First-principles data

Formula & Space group & System & Functional & Remark & Result \\
\hline
C4 Ca1 N4 S4 Sr1 & #5 & - & DFT-HSE06 & without LO-TO splitting & highest phonon wavenumber at q = 0 (without LO–TO splitting) 2141 cm-1 \\
In$_{3}$AlAsP$_{3}$ & Pmm2, orthorhombic & - & DFT-r2SCAN & without LO-TO splitting & highest phonon wavenumber at q = 0 (without LO–TO splitting) 403 cm-1 \\
CaZr$_{2}$TeO$_{8}$ & Cmmm, orthorhombic & biaxially strained by +3% in the (001) plane, cell otherwise fixed & HSEsol & - & calculated direct gap E$_{g}$,dir 4.051 eV; E$_{strain}$ 27.78 meV atom⁻¹; average in-plane stress (tensile positive) 11.06 GPa \\
HfMn4Zn & F-43m & - & DFT-r2SCAN & - & calculated band gap 0.00 eV \\
ZrNiSi2 & P4mm & - & PBEsol+DMFT & - & largest persistent d-electron local moment in the paramagnet 0.000 μB; largest instantaneous d-shell magnetic moment 0.966 μB; quasiparticle mass enhancement 1.046 \\
Co$_{3}$NiGa$_{4}$Ge$_{4}$ & I$\bar{4}$2m, tetragonal & - & DFT-PBEsol & not the ground state & volume 14.0 Å³/atom \\
InGa$_{6}$Sb$_{7}$ & R3m, rhombohedral & - & DFT-PBEsol & - & volume 29.4 Å³/atom \\
ordered Sc$_{0.25}$Al$_{0.75}$N & Amm2, orthorhombic & (010)-plane biaxial strain: -1% & DFT-PBEsol & - & volume 11.3 Å³/atom \\
ordered CdSe$_{0.5}$Te$_{0.5}$ & P$\bar{4}$m2, tetragonal & -1.5% uniaxial strain parallel to [001] & PBE0 & - & calculated band gap 1.78 eV \\
Zn$_{4}$Sn$_{2}$TeSe$_{5}$ & C2/m, monoclinic & - & DFT-r2SCAN & without LO-TO splitting & highest phonon wavenumber at q = 0 (without LO–TO splitting) 175 cm-1 \\
Zn4SeS3Br4 & P1 & - & DFT-r2SCAN & - & lowest optical phonon frequency at Γ (imaginary shown as negative) 38.95 cm-1; one-third of the trace of the high-frequency dielectric tensor 4.592; static refractive index n(0) averaged over directions 2.143 \\
ZnO2 & Pa-3 & -3% biaxial strain in the (001) plane & SevenNet-l3i5 (machine-learned potential) & - & E$_{strain}$ 12.69 meV atom⁻¹; average in-plane stress (tensile positive) -7.022 GPa \\
Ni$_{6}$AlSi & P4/mmm, tetragonal & - & DFT-HSE06 & - & magnetic moment per atom 0.38 Bohr magnetons per atom \\
Nb4ZnAlN2 & P-6m2 & - & DFT-r2SCAN & - & formation energy -0.71 eV/atom \\
Hf$_{2}$NiAg & Fm$\bar{3}$m, cubic & - & SCAN & - & density of states within about 0.2 eV of the Fermi energy 1.052 states/eV per atom; average v$_{F}$ 3.623 10⁵ m/s \\
Ti$_{2}$Nb$_{3}$CN$_{4}$ & P$\bar{6}$m2, hexagonal & - & DFT-r2SCAN & - & formation energy -1.19 eV/atom \\
MgZnCd$_{2}$Se$_{4}$ & Cm, monoclinic & - & DD-RSH-CAM & - & calculated band gap 2.60 eV \\
NaAlAsH & P6$_{3}$mc, hexagonal & -1% uniaxial strain parallel to [11$\bar{2}$0] & rSCAN & - & calculated band gap 2.37 eV \\
TiRu3 & Pm-3m & - & DFT-r2SCAN & - & density of states within about 0.2 eV of the Fermi energy 1.091 states/eV per atom; average v$_{F}$ 4.605 10⁵ m/s; arithmetic mean of the Voigt and Reuss shear moduli 110.6 GPa; Hill Young's modulus E$_{H}$ 291.8 GPa; C$_{11}$ 367.5 GPa; C$_{12}$ 219.9 GPa \\
ordered Ta$_{0.5}$Nb$_{0.5}$Pd & P4/mmm, tetragonal & - & AM05 & - & volume 15.7 Å³/atom \\
Hf$_{3}$SnS$_{8}$ & P2, monoclinic & - & WC & doubtful: the gap is so narrow that the bands may be inverted & m$_{e}$* 0.59 m_0 \\
GaPOSeS$_{2}$ & P1, triclinic & - & DFT-PBEsol & - & arithmetic mean of the Voigt and Reuss shear moduli 17.79 GPa; Hill Young's modulus E$_{H}$ 42.96 GPa; ω$_{max}$(Γ) of the simulation cell 940.3 cm-1; energy relative to the composition-weighted average of GaPOS$_{3}$ and GaPOSe$_{3}$ in their P1 forms 1.741 meV atom⁻¹; Poisson's ratio ν$_{H}$ in the Hill approximation 0.208; v$_{L}$ (polycrystal) 3.787 km/s \\
ordered Ta$_{0.5}$Nb$_{0.5}$B$_{2}$ & Pmma, orthorhombic & superlattice period 2 + 2 & DFT-r2SCAN & - & formation energy -0.72 eV/atom \\
Ta$_{2}$WN$_{3}$ & P$\bar{6}$2c, hexagonal & using the Ta$_{2}$NbN$_{3}$ cell parameters & DFT (LDA) & - & density of states within about 0.4 eV of the Fermi energy 0.383 states/eV per atom \\